{"compound": "Pt₈Sr₃Ba", "space_group": "#160", "method": "r2SCAN meta-GGA", "imaginary part of the interband dielectric function at 0.5 eV": 44, "imaginary part of the interband dielectric function at 0.75 eV": 25, "imaginary part of the interband dielectric function at 1 eV": 20, "imaginary part of the interband dielectric function at 1.25 eV": 20, "imaginary part of the interband dielectric function at 1.5 eV": 27, "imaginary part of the interband dielectric function at 2 eV": 23}
{"compound": "C₆H₁₆Cl₂N₄O₁₀", "space_group": "#14", "method": "r2SCAN+rVV10", "N 2p electron count per atom (filled states)": 3.9, "occupied N 2p band centre relative to the VBM [eV]": -6.57, "Cl 3p electron count per atom (filled states)": 1.4, "occupied Cl 3p band centre relative to the VBM [eV]": -8.28}
{"compound": "InIr₂Mg₂", "space_group": "#127", "method": "r2SCAN meta-GGA", "Ir 5d electron count per atom (filled states)": 8.4, "occupied Ir 5d band center relative to the Fermi level [eV]": -2.93, "In 5s electron count per atom (filled states)": 1.3, "occupied In 5s band center relative to the Fermi level [eV]": -6.88, "In 5p electron count per atom (filled states)": 2.5, "occupied In 5p band center relative to the Fermi level [eV]": -3.91}
{"compound": "Ra2TeSe2", "space_group": "I4/mmm", "method": "r2SCAN+rVV10", "avg. Bader charge (Ra) [e]": 1.47, "avg. Bader charge (Te) [e]": -0.57, "avg. Bader charge (Se) [e]": -1.19}
{"compound": "AuPd₆Sc", "space_group": "#123", "method": "r2SCAN meta-GGA", "average Bader volume of Sc [Å^3]": 9.8, "average Bader volume of Pd [Å^3]": 16.3, "average Bader volume of Au [Å^3]": 17.4}
{"compound": "Zn₄Cu₃Pd", "space_group": "#139", "method": "r2SCAN meta-GGA", "reflectance at 450 nm [%]": 39, "reflectance at 550 nm [%]": 83, "reflectance at 633 nm [%]": 91, "reflectance at 650 nm [%]": 92}
{"compound": "Ca2ZnAs2", "space_group": "Ibam", "method": "r2SCAN meta-GGA", "shear modulus G [GPa]": 28.2, "Young's modulus of elasticity [GPa]": 72.5, "Poisson's ratio (μ)": 0.28, "crystallographic density Dx [g/cm^3]": 4.14, "inverse volume compressibility [GPa]": 55.8, "AU": 0.66}
{"compound": "Zn₅PtNi₂Mg₂", "space_group": "#127", "method": "r2SCAN meta-GGA", "DOS at the Fermi level (SOC included) [per eV per atom]": 0.30, "cohesive energy Ec including the spin-orbit interaction [eV per atom]": 2.80}